Simulation summary

r²SCAN gives Ta2W3C5 (space group P-6m2) an average DOS within approximately ±0.4 eV of the Fermi level of 0.400 states/eV per atom.
rSCAN predicts that Ca2SF2 (space group I4/mmm) has a calculated band-gap energy of 3.70 eV.
TASK predicts that a (010)-cut slab of ordered Cd$_{0.8}$Zn$_{0.2}$S (t$_{film}$ ≈ 10 Å, surface ∥ parent {110}_cubic, outermost S → O) has a calculated band-gap energy of 2.23 eV.
r²SCAN predicts that a neutral copper antisite on the nickel site in HfNiCuIn (space group P$\bar{3}$m1) (32-atom cell, chemical potentials of the pure elements) has an E$_{form}$ of 0.40 eV.
sX-LDA gives the (100) face of magnesium silicide (Mg$_{2}$Si) (space group P4/nmm) (6.2-Å-thick slab) (remark: doubtful: it includes the strain energy of another functional's geometry) a specific surface energy of 0.95 J/m^2.
r²SCAN+rVV10 gives Zn$_{25}$Fe$_{2}$Se$_{27}$ (space group Imm2) (closely spaced impurity pair) (remark: doubtful: it includes the strain energy of another functional's geometry) an energy change ΔE on forming the pair from isolated defects of -0.326 eV.
DD-RSH-CAM gives WAlO$_{4}$ (space group C2/m) a calculated largest energy gap near the Fermi level of 3.070 eV and a calculated energy gap between occupied and unoccupied states of 3.070 eV.
vdW-DF2 predicts that the (100) surface of Ti2VSi2 (space group P4/mbm) (6.4 Å film) (remark: doubtful: it includes the strain energy of another functional's geometry) has a specific surface energy of 2.13 J/m^2.
PET-MAD-S 1.6 (machine-learned potential) predicts that YPd2Sn (space group P63/mmc) has a formation enthalpy of -0.94 eV atom⁻¹.
GGA-PBEsol gives the (010) face of barium metavanadate (BaV$_{2}$O$_{6}$) (space group P2$_{1}$/c) (10.6-Å-thick slab) an IP of 6.65 eV.
GGA-PBEsol predicts that a neutral lead antisite on the sulfur site (site 2 of 3) in Pb$_{3}$SnS$_{4}$ (space group Pmm2) (32-atom cell, chemical potentials of the pure elements) (remark: doubtful) has an E$_{form}$ of 2.56 eV.
r²SCAN+D3(BJ) predicts that AsSe$_{2}$ (space group C2/m) has a conduction-band effective mass of 0.25 m_e.
BEEF-vdW gives Pt substituting for Pd in PdCu3N (space group Pm-3m) (1 in 8) an average DOS within approximately ±0.4 eV of the Fermi level of 0.150 states/eV per atom.
HISS predicts that the (100) surface of BaZnTiSe4 (space group P4/nbm) (12.2 Å film) has a calculated band-gap energy of 2.99 eV.
DFT-LDA predicts that a neutral tellurium antisite on the selenium site (site 2 of 3) in Ga$_{8}$TeSe$_{3}$S$_{4}$ (space group Pm) (32-atom cell, chemical potentials of the pure elements) (remark: doubtful: it includes the strain energy of another functional's geometry) has an E$_{form}$ of 0.56 eV.
rVV10 predicts that TiTe$_{5}$ (space group Cmcm) has a formation enthalpy of -0.29 eV atom⁻¹.